First-principles data

formula; system; functional; harmonic wavenumber of normal mode 1 of 6 in order of increasing frequency [cm^-1]; harmonic wavenumber of normal mode 2 of 6 in order of increasing frequency [cm^-1]; harmonic wavenumber of normal mode 3 of 6 in order of increasing frequency [cm^-1]; harmonic wavenumber of normal mode 4 of 6 in order of increasing frequency [cm^-1]; harmonic wavenumber of normal mode 5 of 6 in order of increasing frequency [cm^-1]; harmonic wavenumber of normal mode 6 of 6 in order of increasing frequency [cm^-1]
gaseous COF2⁺; doublet, cation of: carbonyl fluoride; ωB97X-D3(BJ); 471; 562; 768; 1050; 1612; 1638